First-principles data

According to TASK, K2LiAs (#160) has a m_e* of 0.31 m_0.
At the LDA level, Pb4CdS5 (#166) (remark: doubtful: the gap is so narrow that the bands may be inverted) shows a m_e* of 0.13 m_0.
At the LDA level, CaLa2SnO6 (R3) shows a m_e* of 0.66 m_0.
According to r²SCAN, Sn2Cd2ZnTe5 (#160) has a m_e* of 0.68 m_0.
According to LMBJ, LaIn2BiTeS3 (#6) has a m_e* of 0.22 m_0.
According to HLE17, Al3P2As (#25) has a m_e* of 0.36 m_0.
According to GGA-PBEsol, Ba2Te2SeS (#1) (remark: doubtful: the gap is so narrow that the bands may be inverted) has a m_e* of 0.05 m_0.
According to rev-vdW-DF2, NbS2F2 (#2) (remark: doubtful) has a m_e* of 2.14 m_0.
According to r²SCAN, CsOsF6 (R-3m) (remark: doubtful) has a m_e* of 5.70 m_0.
According to rMS-RPBEl, TaSbO5 (#129) has a m_e* of 0.42 m_0.
According to optB86b-vdW, Cs4AuHCl2 (#10) has a m_e* of 0.50 m_0.
At the TASK level, BaSrTeBr2 (#10) shows a m_e* of 0.62 m_0.